Task: estimate the PET-OMAD-S (machine-learned potential) result for Sb substituting for Pb (site 4 of 5) in Pb5SnSSe5 (P1) (1 in 15).
Answer: substitution energy 0.90 eV

Task: estimate the HSEsol result for the (010) Cu$_{2}$CdSiSe$_{3}$Te surface (Cm, #8) (film 4.1 angstroms in thickness).
Answer: electron affinity 3.72 eV

Task: estimate the optB86b-vdW result for the (001) Ti$_{2}$TaSi$_{6}$ surface (C222, #21) (film 13.1 angstroms in thickness).
Answer: computed band gap 0.00 eV

Task: estimate the r2SCAN result for the (100) surface of YRh2GaSi (P4/nmm) (4.1 Å film).
Answer: surface energy 1.57 J/m²

Task: estimate the r2SCAN+SOC result for antimony on the sulfur site in CdHg$_{3}$STe$_{3}$ (Amm2, #38) (on 1 of 4 sublattice sites) (remark: doubtful: it includes the strain energy of another functional's geometry).
Answer: substitution energy 0.99 eV

Q: What does HSE06 give for Sc$_{10}$Sb$_{3}$As$_{5}$Se$_{2}$ (Pm, #6)?
A: The energy of formation is -1.50 eV per atom.

Task: estimate the HISS result for ruthenium on the germanium site in post-perovskite magnesium metagermanate (Cmcm, #63) (on 1 of 6 sublattice sites) (remark: doubtful: differences from other cells or methods may come from unequal k-meshes, smearings or other settings).
Answer: largest spin moment on one atom 1.377 μB

Q: What does LDA give for the (010) surface of Mg2Zn2Se3Te (Cm) (8.3 Å film)?
A: The ionization potential is 6.05 eV.

Task: estimate the PBEsol result for rhodium on the indium site in In$_{2}$Ge$_{2}$O$_{7}$ (indium germanate) (Fd$\bar{3}$m, #227) (on 1 of 8 sublattice sites).
Answer: substitution energy 3.93 eV

Task: estimate the HSE06 result for the (100) Rb$_{2}$MgClBr$_{3}$ surface (Immm, #71) (film 5.0 angstroms in thickness).
Answer: surface energy 0.14 J/m²

Task: estimate the PET-OMat-S (machine-learned potential) result for SrCo2N2 (I4/mcm).
Answer: energy of formation -0.40 eV per atom

Q: What does r2SCAN give for the (100) YNiAl$_{2}$ surface (Cmmm, #65) (film 6.2 angstroms in thickness)?
A: The computed band gap is 0.00 eV.